Computed values

## pyrolusite (manganese(IV) oxide), face: (1 0 0)
r²SCAN results
ΔG_O* − ΔG_OH*: 1.75 eV
Gibbs free energy of OH adsorption: 1.49 eV